Calculated properties

According to PBE0-D3(BJ)//ωB97X-D3(BJ), the gas-phase reaction Al(CH3CH(CH3)O)(CH3)2 + Si(OCH3)(OSiH3)3 → Al(CH3O)(CH3)2 + Si(OSiH3)3(OCH(CH3)2) (second reactant: a molecular model of a methoxy group; surface modeled: silica) (remark: not checked against measurements; the pair has a much lower bound form, so the molecule may stay on the site instead) has a ΔrH(298 K) of -2.9 kJ mol⁻¹.

According to rev-vdW-DF2//PBE0-D3(BJ), the gas-phase reaction SiI3N(CH3)2 → CH3NCH2 + SiHI3 (remark: not checked against measurements) has a ΔrH(298 K) of 151.6 kJ mol⁻¹.

According to PW6B95-D3(BJ)//ωB97X-D3(BJ), the gas-phase abstraction Pt(acac)2 + OH → Pt(CH3C(O)CHC(CH2)O)(acac) + H2O (acac: acetylacetonate) (remark: the same calculation in ωB97M-V missed its lab check on transition metals' reaction enthalpies) has a ΔrH(298 K) of -99.8 kJ mol⁻¹.

According to ωB97M-V//ωB97X-D3(BJ), the gas-phase reaction Mo(cyclo[CH2CHCHCHCHCHCH])(CO)2 + Si(OH)2(OSiH3)2 → MoH(cyclo[CH2CHCHCHCHCHCH])(OSi(OH)(OSiH3)2)(CO)2 (second reactant: a molecular model of a geminal silanol; surface modeled: silica) (remark: not checked against measurements) has a ΔrH(298 K) of -103.7 kJ mol⁻¹, a Gibbs free energy of reaction at 100 °C and 1 bar of -23.8 kJ mol⁻¹, a Gibbs free energy of reaction at 200 °C and 1 bar of -1.6 kJ mol⁻¹, a Gibbs free energy of reaction at 300 °C and 1 bar of 20.6 kJ mol⁻¹ and a Gibbs free energy of reaction at 400 °C and 1 bar of 42.7 kJ mol⁻¹.

According to r2SCAN-D4//ωB97X-D3(BJ), the vapor-phase oxidative addition (OA) step IrCl(CO)3 + Si2H6 → Ir(SiH3)2Cl(CO)3 (remark: the same calculation in ωB97M-V missed its lab check on transition metals' reaction enthalpies) has a ΔrH(298 K) of -89.3 kJ mol⁻¹.

According to r2SCAN-D4//ωB97X-D3(BJ), gas-phase SiH2Cl2 activation by Ru(dmbd)(CO)2 to form the oxidative addition product Ru(SiH2Cl)(dmbd)Cl(CO)2 (dmbd: 2,3-dimethylbutadiene) (remark: the same calculation in ωB97M-V missed its lab check on transition metals' reaction enthalpies) has a ΔrH(298 K) of -59.4 kJ mol⁻¹.

According to r2SCAN-D4//PBE0-D3(BJ), the gas-phase reaction SeH(nPr) → Se + C3H8 (remark: not checked against measurements) has a ΔH_rxn at 298 K of 160.2 kJ mol⁻¹.

According to ωB97M(2)//PBE0-D3(BJ), the gas-phase reaction V(NtBu)Et3 → V(NtBu)HEt2 + C2H4 (remark: not checked against measurements) has a ΔH_rxn at 298 K of 113.3 kJ mol⁻¹.

According to PBE0-D3(BJ)//ωB97X-D3(BJ), the gas-phase oxygen transfer Ru(C2H5)Cp(CO) + N2O → RuO(C2H5)Cp(CO) + N2 (remark: the same calculation in ωB97M-V missed its lab check on transition metals' reaction enthalpies) has a ΔrH(298 K) of -66.3 kJ mol⁻¹.

At the r2SCAN-D4//ωB97X-D3(BJ) level, IrF6 + SiH2I2 → IrF5I + SiH2FI (gas-phase ligand exchange) (remark: not checked against measurements; strong spin-orbit coupling is left out) shows a ΔrH(298 K) of -121.8 kJ mol⁻¹.

According to PBE0-D3(BJ)//ωB97X-D3(BJ), ZrCl4 + Al(C2H5)3 → Zr(C2H5)Cl3 + Al(C2H5)2Cl (gas-phase ligand exchange) (remark: not checked against measurements) has a ΔrH(298 K) of 6.1 kJ mol⁻¹.

According to PW6B95-D3(BJ)//ωB97X-D3(BJ), the gas-phase ligand exchange Pt(CH2CHCH2)2 + AlCl3 → Pt(CH2CHCH2)Cl + Al(CH2CHCH2)Cl2 (remark: not checked against measurements) has a ΔrH(298 K) of 109.1 kJ mol⁻¹.

At the ωB97M(2)//PBE0-D3(BJ) level, the gas-phase reaction Al(CH3)2Cl → Al(CH3) + CH3Cl (remark: not checked against measurements) shows a ΔrH(298 K) of 344.7 kJ mol⁻¹.

According to PBE0-D3(BJ), the gas-phase reaction Hf(OtBu)4 + H2O → Hf(OH)(OtBu)3 + tBuOH (remark: not checked against measurements) has a ΔH_rxn at 298 K of 15.4 kJ mol⁻¹ and a reaction entropy at 298 K and 1 bar of 23 J/(mol K).

At the ωB97M-V//ωB97X-D3(BJ) level, the gas-phase ligand exchange GeCl4 + Al(C2H5)3 → GeCl3CH2CH3 + Al(C2H5)2Cl (remark: not checked against measurements) shows a ΔrH(298 K) of -137.5 kJ mol⁻¹, a Gibbs free energy of reaction at 100 °C and 1 bar of -143.8 kJ mol⁻¹, a Gibbs free energy of reaction at 200 °C and 1 bar of -145.5 kJ mol⁻¹, a Gibbs free energy of reaction at 300 °C and 1 bar of -147.2 kJ mol⁻¹ and a Gibbs free energy of reaction at 400 °C and 1 bar of -148.9 kJ mol⁻¹.

According to PBE0-D3(BJ)//ωB97X-D3(BJ), the gas-phase ligand exchange Ti(N(CH3)2)3Cp + BH3 → TiH(N(CH3)2)2Cp + BH2N(CH3)2 (remark: not checked against measurements) has a ΔrH(298 K) of -96.7 kJ mol⁻¹.

According to ωB97M-V//PBE0-D3(BJ) in PySCF, the gas-phase reaction InH2(NEt2) → InH3 + EtN=CHMe (remark: not checked against measurements) has a ΔH_rxn at 298 K of 86.7 kJ mol⁻¹.

At the PBE0-D3(BJ) level, the gas-phase reaction BH2Br → BBr + H2 (remark: not checked against measurements) shows a ΔrH(298 K) of 293.7 kJ mol⁻¹ and a reaction entropy at 298 K and 1 bar of 110 J/(mol K).

According to CCSD(T)//PBE0-D3(BJ), the gas-phase reaction NbH3Cp2 → NbH2Cp2 + H (remark: not checked against measurements) has a ΔrH(298 K) of 260.7 kJ mol⁻¹.

According to r2SCAN-D4//ωB97X-D3(BJ), TiF4 + AlH(CH3)2 → TiHF3 + Al(CH3)2F (gas-phase ligand exchange) (remark: not checked against measurements) has a ΔrH(298 K) of 12.2 kJ mol⁻¹.

According to ωB97M-V//PBE0-D3(BJ), the gas-phase reaction Hdmap → CH3C(CH2)OH + HN(CH3)2 (Hdmap: 1-dimethylamino-2-propanol) (remark: not checked against measurements) has a ΔrH(298 K) of 62.7 kJ mol⁻¹.

According to ωB97M(2)//PBE0-D3(BJ), the gas-phase reaction Pt(MeCp)Me3 + HF → PtMe3F + MeCpH (remark: not checked against measurements) has a ΔH_rxn at 298 K of 154.9 kJ mol⁻¹.

At the CCSD(T)//PBE0-D3(BJ) level, the gas-phase reaction Ga(OEt) → Ga(OH) + C2H4 (remark: not checked against measurements) shows a ΔH_rxn at 298 K of 46.7 kJ mol⁻¹.

At the r2SCAN-D4//PBE0-D3(BJ) level, the gas-phase reaction Sn(OEt)4 + NH3 → Sn(NH2)(OEt)3 + EtOH (remark: not checked against measurements) shows a ΔH_rxn at 298 K of 28.6 kJ mol⁻¹.